Computed values

At the DFT (r2SCAN) level, the (010) surface of MnCo2 [Cmcm] (19.0 Å film) (remark: doubtful) shows a work function of 4.52 eV.

According to DFT (PBEsol), Zn substituting for Fe (site 3 of 4) in Co<sub>5</sub>Fe<sub>7</sub>Pd<sub>2</sub> [P4/mmm, #123] (7.14% Zn) has a density of states within about 0.4 eV of the Fermi level of 0.795 states/eV per atom, a spin polarisation near the Fermi level of -59.45 %, a net spin moment of the cell of 53.88 μB and a largest spin moment on one atom of 2.888 μB.

According to DFT (r2SCAN), a neutral Zr interstitial in Pd<sub>4</sub>Sb<sub>4</sub>Zr<sub>3</sub> [P1, #1] (33-atom cell, from the pure elements) has a formation energy of -1.31 eV.

According to DFT (PBEsol), a (010)-oriented AuIn<sub>3</sub>Sr<sub>2</sub> surface [Cm, #8] (7.3 Å film) has a work function of 3.57 eV.

According to DFT (LDA), CoFe<sub>5</sub>Ni<sub>4</sub> [P4/mmm, #123] has a density of states within about 0.4 eV of the Fermi level of 1.197 states/eV per atom, a spin polarisation near the Fermi level of -4.55 % and a largest spin moment on one atom of 2.409 μB.

At the DFT (PBEsol) level, PRuZr [P31m, #157] shows a density of states within about 0.4 eV of the Fermi level of 0.518 states/eV per atom.

At the MACE-MPA-0 (machine-learned potential) level, the (110) surface of Y2PtAl [P4/mmm] (5.0 Å film) shows a surface energy of 0.90 J/m².

At the DFT (PBEsol) level, Ni substituting for Au in AuMg<sub>3</sub> [P31m, #157] (1 in 18) shows a lattice constant a of 8.034 Å, a lattice constant c of 8.443 Å, a mean distance from the doped site to its 11 nearest neighbours of 2.853 Å and a change in volume per atom of -0.504 %.

According to DFT (r2SCAN), AlMg<sub>5</sub>Sc<sub>6</sub> [Cmmm, #65] has a lattice constant a of 5.022 Å, a lattice constant b of 15.10 Å and a lattice constant c of 7.111 Å.

At the r2SCAN+SOC level, Si substituting for Al in Pt2CuAl [P4/mmm] (1 in 8) (remark: doubtful: it includes the strain energy of another functional's geometry) shows a substitution energy of 1.28 eV.

According to DFT (PBEsol), Cu substituting for Ag in Ru2NiAg [Cmmm] (1 in 9) has a density of states within about 0.4 eV of the Fermi level of 1.401 states/eV per atom.

At the r2SCAN+SOC level, a neutral missing Ir atom (next to 5 Ir, 2 Nb and 6 Ti) in Ir<sub>6</sub>NbTi<sub>5</sub> [Immm, #71] (24-atom cell, from the pure elements) (remark: doubtful: it includes the strain energy of another functional's geometry) shows a formation energy of 3.05 eV.

According to DFT (r2SCAN), Cd substituting for Mg in GaMgPt<sub>2</sub> [I4/mmm, #139] (1 in 8) has a lattice constant a of 4.066 Å, a lattice constant c of 7.286 Å, a mean distance from the doped site to its 12 nearest neighbours of 2.819 Å and a change in volume per atom of 0.871 %.

At the DFT (r2SCAN) level, Ir substituting for Pt in TiMnPtAl [F-43m] (1 in 8) (remark: doubtful) shows a net spin moment of the cell of 5 μB.

According to DFT (r2SCAN), a (100)-oriented Cd<sub>2</sub>S<sub>4</sub>SeZn<sub>3</sub> surface [Imm2, #44] (7.9 Å film) has an electron affinity of 3.81 eV.

According to r2SCAN+SOC, GeLa<sub>4</sub>Te<sub>3</sub> [Cmmm, #65] has a density of states within about 0.4 eV of the Fermi level of 0.449 states/eV per atom.

At the WC level, Bi<sub>2</sub>S<sub>5</sub>TeY<sub>8</sub> [Immm, #71] shows a density of states within about 0.4 eV of the Fermi level of 0.418 states/eV per atom.

At the hybrid DFT (HSE06) level, a neutral As-on-P antisite (site 1 of 4) in As<sub>2</sub>GaIn<sub>5</sub>P<sub>4</sub> [P3m1, #156] (36-atom cell, from the pure elements) (remark: doubtful: it includes the strain energy of another functional's geometry) shows a formation energy of -0.05 eV.

At the DFT (PBEsol) level, GeN<sub>2</sub>Sc<sub>8</sub>Sn<sub>3</sub> [Amm2, #38] shows a formation energy of -1.13 eV per atom.

According to hybrid DFT (HSE06), a neutral Ge-on-Si antisite (site 8 of 8) in CGeSi<sub>2</sub> [Cm, #8] (48-atom cell, from the pure elements) (remark: doubtful: it includes the strain energy of another functional's geometry) has a formation energy of 0.32 eV.

At the DFT (PBEsol) level, AlCo<sub>2</sub>Cu<sub>2</sub> [I4/mmm, #139] (remark: without LO-TO splitting) shows a highest zone-center phonon of 332 cm⁻¹.

According to HSE12s, a (11-20)-oriented CdGaSbTe surface [R3m, #160] (6.6 Å film) has an ionization energy of 5.37 eV.

At the DFT (PBEsol) level, CaY2O2 [I4/mmm] shows an elastic constant C33 of 58.00 GPa, an elastic constant C44 of 11.98 GPa, a Poisson's ratio (Hill average) of 0.263, a longitudinal speed of sound in a polycrystal of 4.754 km/s, a transverse speed of sound in a polycrystal of 2.698 km/s and an elastic Debye temperature of 303.6 K.

At the vdW-DF3-opt1 level, RhPt2Cu2Ni3 [C2/m] shows a volume of 12.4 Å³ per atom.